{"compound": "cobalt metal (Co)", "space_group": "P6₃/mmc", "system": "cleavage through a sheet of Ru on Co sites in the (0001) plane, 4.78 Ru atoms/nm² (1 per 4 primitive surface cells), charge-neutral supercell, cleaved between atomic layers 1.98 Å apart", "method": "r2SCAN+rVV10 on rescaled PBEsol geometries", "remark": "the same calculation in PBEsol missed its lab check", "change in the relaxed work of separation per Ru atom (its segregation energy from the crystal to the new surface, negative if it embrittles) [eV]": -0.06, "relative change in the relaxed work of separation (from the pure crystal's) [%]": -0.9}
{"compound": "Pt", "space_group": "Fm-3m", "system": "cleavage through a sheet of Ru on Pt sites in the (111) plane, 3.72 Ru per nm² or 1 per 4 primitive cells of the plane, neutral cell, cut between atomic planes 2.27 Å apart", "method": "DFT-r2SCAN", "remark": "this method missed its lab check; a lower, probably false magnetic state was set aside", "change in the relaxed work of separation per Ru atom (its segregation energy from the crystal to the new surface, negative if it embrittles) [eV]": 0.51, "relative change in the relaxed work of separation (from the pure crystal's) [%]": 8.9}
{"compound": "copper (Cu)", "space_group": "Fm3̄m", "system": "cleavage through a sheet of Ru on Cu sites in the (111) plane, 4.52 Ru atoms/nm² (1 per 4 primitive surface cells), charge-neutral supercell, cleaved between atomic layers 2.06 Å apart", "method": "r2SCAN+rVV10 on r2SCAN geometries", "remark": "the same calculation in r2SCAN missed its lab check", "change in the relaxed work of separation per Ru atom (its segregation energy from the crystal to the new surface, negative if it embrittles) [eV]": 0.37, "relative change in the relaxed work of separation (from the pure crystal's) [%]": 7.3}